{"formula": "SnSiSe4", "sg": "I-4", "case": "start: r²SCAN", "xc": "GW (G₀W₀@r2SCAN)", "calculated band-gap energy [eV]": 2.98}
{"formula": "LaIrB", "sg": "Cmce, #64", "xc": "r2SCAN", "net spin moment [μ_B/atom]": 0.00}
{"formula": "NaSc2ZrO2N2", "sg": "R-3m, #166", "xc": "PBEsol", "formation enthalpy [eV/atom]": -2.47}
{"formula": "Os2TiAl(10-10) surface", "sg": "P63/mmc, #194", "xc": "r2SCAN", "work function Φ [eV]": 4.35}
{"formula": "CuMg2AlTe4", "sg": "I-4, #82", "case": "wavelength: 355, thickness: 2000, diameter: 80, bias: 5, gap: HSE06, bands: hse06", "xc": "HSE06, with r2SCAN's spin-orbit correction", "calculated energy gap of the photodiode's absorbing layer [eV]": 2.41}
{"formula": "Cs2AgTaTe4", "sg": "Fddd, #70", "xc": "r2SCAN+rVV10", "K0 [GPa]": 16}
{"formula": "AgInGeSe4", "sg": "I-4, #82", "xc": "r2SCAN+rVV10", "formation enthalpy [eV/atom]": -0.43}
{"formula": "Po5Te4I", "sg": "I4/mmm, #139", "xc": "r2SCAN+rVV10, from the Fermi surface", "⟨ωp⟩ [eV]": 8.28}
{"formula": "Si16BC14N", "sg": "P1, #1", "xc": "HSE06 with spin-orbit coupling where it matters, averaged at 300 K, over all directions", "direction-averaged hole mass from HSE06 [mₑ]": 0.56}
{"formula": "Cd3ZnSe4", "sg": "P-43m", "xc": "r2SCAN's bands fitted to HSE06's (with spin-orbit coupling)", "SOC-included HSE06 gap of the input bands [eV]": 1.56}
{"formula": "Tl5VO5", "sg": "I-4, #82", "xc": "r2SCAN", "high-frequency dielectric constant ε∞ (r2SCAN)": 6.02}
{"formula": "Sr2LaO3", "sg": "I4/mmm", "xc": "r2SCAN", "volumetric mass density [g/cc]": 5.86, "density of states at the Fermi energy [per eV per atom]": 0.234}
{"formula": "MgSc(CN2)N", "sg": "R3m, #160", "case": "temperature: 300", "xc": "r2SCAN", "largest eigenvalue of κ_lat (r2SCAN, phonon BTE, T = 300 K) [W/mK]": 16.04, "lattice contribution to the thermal conductivity at 300 K (directional average, single isotope per element, r2SCAN + BTE) [W/mK]": 14.47, "τ_4ph⁻¹/τ_tot⁻¹ for heat-carrying modes (r2SCAN-BTE, T = 300 K) [%]": 22.1, "phonon MFP at 50% of cumulative κL at 300 K from the Boltzmann transport equation with r2SCAN [nm]": 19.0, "a-axis lattice thermal conductivity at 300 K (r2SCAN, phonon BTE) [W/mK]": 16.04, "phonon thermal conductivity along b at 300 K from r²SCAN Boltzmann transport calculations [W/mK]": 16.04}
{"formula": "Ge2Te3", "sg": "P-31m, #162", "xc": "r2SCAN+rVV10", "G-modulus [GPa]": 13, "E [GPa]": 35}
{"formula": "BaPd3Ge2", "sg": "P6/mmm", "xc": "PBEsol", "G-modulus [GPa]": 31, "E [GPa]": 84}
{"formula": "Sr2AgHg2V3O12", "sg": "I41/acd, #142", "xc": "HSE06", "calculated band-gap energy [eV]": 3.39}